| Compound | Space group | Method | net spin moment [μB/atom] |
|---|---|---|---|
| MnCu3Te2Se2 | Cmm2, orthorhombic | DFT (LDA) | 0.3 |
| PbCrF6 | I4/m, tetragonal | PBEsol+SOC | 0.2 |